Simulation summary

detailed balance with unit sticking on rev-vdW-DF2 predicts that SiCl₂F₂ on Co/Si-terminated CoSi(100) (remark: this method missed its lab check on binding energies; an adsorbed state has a lower form, perhaps behind a barrier) has a log₁₀ of the desorption rate coefficient in s⁻¹ at 200 °C of 11.6, a log₁₀ of the desorption rate coefficient in s⁻¹ at 300 °C of 12.3 and a log₁₀ of the desorption rate coefficient in s⁻¹ at 400 °C of 12.8.

detailed balance with unit sticking on RPBE//rev-vdW-DF2 predicts that MoOF₂_ads on molybdenum (321) (remark: the same calculation in rev-vdW-DF2 missed its lab check on binding energies; some starts fell apart, so it may be short-lived) has a log₁₀ of the desorption rate coefficient in s⁻¹ at 200 °C of -22.4, a log₁₀ of the desorption rate coefficient in s⁻¹ at 300 °C of -15.2 and a log₁₀ of the desorption rate coefficient in s⁻¹ at 400 °C of -10.2.